Calculated properties

HSE gives substitutional F on the O site in Mg$_2$CdO$_3$ in No. 164 (Wyck. 1b, frac. coords. 0 0 0.5) (remark: further charges may be stable) a (+/0) donor level above the valence band of 3.62 eV and a donor ionization energy (+/0) of 0.03 eV.
r²SCAN gives substitutional Mg on the Ga site paired with substitutional Mg on the Ga site in wurtzite gallium nitride a (-/2-) double acceptor level above the valence band of 0.51 eV.
r²SCAN predicts that a neutral O vacancy in Y$_2$SiO$_4$(CO$_3$) in No. 2 (2i site at (0.48, 0.35, 0.12), O-rich conditions) has a formation energy of the unrelaxed defect of 5.24 eV and a net moment change of 0.0 Bohr magnetons.
r²SCAN predicts that the (01-12) surface of NiFe5O8 in R-3m (ending in Fe2O4 over Fe and, on the other side, ending in Fe over NiFeO4) has an average surface energy of 1.33 J/m^2 and an isotropic part of the mean tensile surface stress of 0.6 N/m.
r²SCAN predicts that the CuMg$_2$GaS$_4$ (001) surface in No. 121 (terminated by a half layer of Mg, with 2 S beneath) has a displacement of surface magnesium atoms away from the middle of the slab of -1.96 Å.
r²SCAN predicts that the ScAgAu$_3$ (001) surface in No. 8 (terminated by a half layer of Au, with Au and Sc beneath) has an E$_{vac}$ − E$_F$ of 4.61 eV.
HSE predicts that substitutional C on the Al site paired with substitutional Y on the Al site in alpha-aluminum oxide (remark: C_Al–Y_Al(-5) can rearrange into a lower defect; C_Al–Y_Al(-5) has rearranged away from the named sites; the host may rearrange around C_Al–Y_Al(-5); C_Al–Y_Al(-5) may not be converged; the host may rearrange around C_Al(-3)) has a complex binding energy (energy cost of separating the pair) for (C$_{\mathrm{Al}}$-Y$_{\mathrm{Al}}$)′′′′′ formed from C$_{\mathrm{Al}}$′′′ + Y$_{\mathrm{Al}}^{×}$ + 2 e⁻ of 3.92 eV.
HSE predicts that the (110) surface of MgV2O4 in I41/a (ending in half a plane of Mg over V2O4, pattern: 2 of 2 that end so, from the bulk band edges) has an electron affinity χ of 2.24 eV.